DFT results

SrGeV2O8 [C2/m] was studied in DFT (r2SCAN), where its ΔEf equals -2.57 eV/atom.